Calculated properties

splitting of surface-bound Co(CH3N(CH3)CH2CHN(CH3)CH3)Cl2 into CoCl2 and CH3N(CH3)CH2CHN(CH3)CH3 adsorbates on the aluminum/cobalt-terminated (110) face of CoAl by optB88-vdW//rev-vdW-DF2 (remark: the same calculation in rev-vdW-DF2 missed its lab check; the barrier may be far too high, as the path may not begin at the reactant's lowest pose) -> ETS − EIS, with the adsorbed reactant as initial state 0.97 eV
elementary step AlClI* → AlI* + Cl* at the Al/Rh-terminated (110) surface of RhAl by optB88-vdW//rev-vdW-DF2 (remark: the same calculation in rev-vdW-DF2 missed its lab check; a pose with a barely broken bond is lower; a lower path, on which other bonds change too, may exist) -> ETS − EIS, with the adsorbed reactant as initial state 0.56 eV
the reaction RhCl(CO)* → RhCl* + CO* on Rh(211) by rev-vdW-DF2 (remark: this method missed its lab check) -> ETS − EIS, with the adsorbed reactant as initial state 0.28 eV
surface reaction CHNH_ads → CNH_ads + H_ads on single-crystal Ni(111) by r2SCAN+rVV10//rev-vdW-DF2 (remark: the same calculation in rev-vdW-DF2 missed its lab check) -> ETS − EIS, with the adsorbed reactant as initial state 0.93 eV
surface reaction CH3C(CH3)OH_ads → CH3C(CH3)O_ads + H_ads on single-crystal Cu(111) by RPBE//rev-vdW-DF2 -> ETS − EIS, with the adsorbed reactant as initial state 0.07 eV
the reaction Ir(CH2CHCH2)2* → Ir(CH2CHCH2)* + CH2CHCH2* on Ir(211) by RPBE//rev-vdW-DF2 -> ETS − EIS, with the adsorbed reactant as initial state 0.27 eV
reaction Ta(CO)* → Ta* + CO* on N-terminated ε-TaN(10-11) by r2SCAN+rVV10//rev-vdW-DF2 (remark: the same calculation in rev-vdW-DF2 missed its lab check) -> ETS − EIS, with the adsorbed reactant as initial state 1.36 eV
the reaction Al(C2H5)2(CH3)* → Al(C2H5)2* + CH3* on Al-terminated Al3Ti(110) by rev-vdW-DF2 (remark: this method missed its lab check) -> ETS − EIS, with the adsorbed reactant as initial state 0.01 eV, apparent activation energy relative to the gas-phase reactant -1.08 eV
the reaction MoCl2* → MoCl* + Cl* on Mo(321) by r2SCAN+rVV10//rev-vdW-DF2 (remark: the same calculation in rev-vdW-DF2 missed its lab check) -> ETS − EIS, with the adsorbed reactant as initial state 0.12 eV
Br loss from SiH2Br* to give SiH2* and Br* on the Si-terminated (10-11) facet of hexagonal-phase MoSi2 by optB88-vdW//rev-vdW-DF2 (remark: the same calculation in rev-vdW-DF2 missed its lab check) -> ETS − EIS, with the adsorbed reactant as initial state 0.03 eV
the reaction SiCl3F* → SiCl2F* + Cl* on Si-terminated tetragonal WSi2(112) by RPBE//rev-vdW-DF2 (remark: DFT didn't follow the whole path; the saddle is mainly another motion than the bond's breaking; the reactant is unbound in this method, so this means little) -> ETS − EIS, with the adsorbed reactant as initial state 0.64 eV
dissociation of adsorbed PF3 into PF2* and F* on Si-terminated Mo3Si(110) by r2SCAN+rVV10//rev-vdW-DF2 (remark: the same calculation in rev-vdW-DF2 missed its lab check) -> ETS − EIS, with the adsorbed reactant as initial state 0.97 eV, apparent activation energy relative to the gas-phase reactant -0.71 eV
CO2* dissociation to CO* + O* on Si-terminated PtSi(011) (cell axes ordered b < a < c) by optB88-vdW//rev-vdW-DF2 (remark: the same calculation in rev-vdW-DF2 missed its lab check) -> ETS − EIS, with the adsorbed reactant as initial state 0.29 eV, apparent activation energy relative to the gas-phase reactant -0.23 eV
BCl(a) → B(a) + Cl(a) dissociation step on the W(110) facet by optB88-vdW//rev-vdW-DF2 (remark: the same calculation in rev-vdW-DF2 missed its lab check) -> ETS − EIS, with the adsorbed reactant as initial state 0.54 eV
the reaction CH3NHCHCH* → CH3NCHCH* + H* on Co/Si-terminated CoSi(100) by r2SCAN+rVV10//rev-vdW-DF2 (remark: the same calculation in rev-vdW-DF2 missed its lab check; the slab's lower magnetic state isn't used) -> ETS − EIS, with the adsorbed reactant as initial state 0.74 eV
elementary step CH2NH2* + * → CH2* + NH2* on Si-terminated NiSi2(111) by optB88-vdW//rev-vdW-DF2 (remark: the same calculation in rev-vdW-DF2 missed its lab check) -> ETS − EIS, with the adsorbed reactant as initial state 0.91 eV
elementary step CH3CHCH* → CH2CHCH* + H* at the Ni/Si-terminated (111) surface of NiSi by RPBE//rev-vdW-DF2 -> ETS − EIS, with the adsorbed reactant as initial state 1.65 eV
reaction Ti(CH3)* → Ti* + CH3* on Si-terminated TiSi(210) (axes b < c < a) by RPBE//rev-vdW-DF2 -> ETS − EIS, with the adsorbed reactant as initial state 0.98 eV
the reaction BO* → B* + O* on Ru(0001) by r2SCAN+rVV10//rev-vdW-DF2 (remark: the same calculation in rev-vdW-DF2 missed its lab check) -> ETS − EIS, with the adsorbed reactant as initial state 1.99 eV
reaction Mo((CH3)3CNH2)((CH3)3CN)N* → Mo((CH3)3CN)N* + (CH3)3CNH2* on Mo/N-terminated β-Mo2N(001) by rev-vdW-DF2 (remark: this method missed its lab check) -> ETS − EIS, with the adsorbed reactant as initial state 1.05 eV
dissociation AlH(acac)* → AlH* + acac* on the Al/Ni-terminated NiAl(110) surface, acac: acetylacetonate by r2SCAN+rVV10//rev-vdW-DF2 (remark: the same calculation in rev-vdW-DF2 missed its lab check) -> ETS − EIS, with the adsorbed reactant as initial state 1.69 eV
reaction Sc(cyclo[CCHCHCHCH])CpCl* → ScCpCl* + cyclo[CCHCHCHCH]* on Al/Sc-terminated Al3Sc(111) by rev-vdW-DF2 (remark: this method missed its lab check) -> ETS − EIS, with the adsorbed reactant as initial state 0.66 eV
the reaction OH* → H* + O* on Si-terminated MnP-type RhSi(011) (axes b < a < c) by r2SCAN+rVV10//rev-vdW-DF2 (remark: the same calculation in rev-vdW-DF2 missed its lab check) -> ETS − EIS, with the adsorbed reactant as initial state 1.66 eV
reaction HI* → H* + I* on Sc/Si-terminated ScSi(010) (axes c < a < b) by RPBE//rev-vdW-DF2 (remark: the saddle is mainly another motion than the bond's breaking) -> ETS − EIS, with the adsorbed reactant as initial state 0.14 eV, apparent activation energy relative to the gas-phase reactant -0.09 eV
surface dissociation of adsorbed I2 to 2 adsorbed I atoms on the silicon-terminated (111) facet of CoSi2 by r2SCAN+rVV10//rev-vdW-DF2 (remark: the same calculation in rev-vdW-DF2 missed its lab check; the path may rise further; only an estimate, as no saddle converged) -> ETS − EIS, with the adsorbed reactant as initial state 0.01 eV, apparent activation energy relative to the gas-phase reactant -1.19 eV
the reaction CH2CHCHCH* → CHCHCHCH* + H* on Si-terminated C54-TiSi2(111) by optB88-vdW//rev-vdW-DF2 (remark: the same calculation in rev-vdW-DF2 missed its lab check; the surface itself rearranges) -> ETS − EIS, with the adsorbed reactant as initial state 1.05 eV
reaction acac* → CH3CCHC(CH3)O* + O* on Al-terminated θ-CuAl2(001), acac: acetylacetonate by rev-vdW-DF2 (remark: this method missed its lab check; the surface itself rearranges) -> ETS − EIS, with the adsorbed reactant as initial state 0.16 eV
the reaction CH3C(CH2)CH3* → CH3C(CH)CH3* + H* on Al-terminated γ-TiAl(110) by r2SCAN+rVV10//rev-vdW-DF2 (remark: the same calculation in rev-vdW-DF2 missed its lab check; the slab's lower magnetic state isn't used) -> ETS − EIS, with the adsorbed reactant as initial state 0.81 eV, apparent activation energy relative to the gas-phase reactant 0.25 eV
the reaction AlH(CH3)2Br* → AlH(CH3)2* + Br* on Al-terminated Al3Ta(110) by RPBE//rev-vdW-DF2 (remark: the barrier may be too low, as DFT didn't follow the whole path) -> ETS − EIS, with the adsorbed reactant as initial state 0.80 eV
dissociation of adsorbed SiFN(CH3)2 into SiN(CH3)2* and F* on Si-terminated NbSi2(10-12) by optB88-vdW//rev-vdW-DF2 (remark: the same calculation in rev-vdW-DF2 missed its lab check) -> ETS − EIS, with the adsorbed reactant as initial state 0.92 eV
elementary step Ti(NH2)F3* → Ti(NH2)F2* + F* at the N/Ti-terminated (100) surface of TiN by rev-vdW-DF2 (remark: this method missed its lab check) -> ETS − EIS, with the adsorbed reactant as initial state 1.89 eV
IrAl(110), Al/Ir-terminated: cyclo[CH2CH2CHCHCH2CHCHCH]* → cyclo[CCH2CH2CHCHCHCH2CH]* + H* by r2SCAN+rVV10//rev-vdW-DF2 (remark: the same calculation in rev-vdW-DF2 missed its lab check) -> ETS − EIS, with the adsorbed reactant as initial state 0.38 eV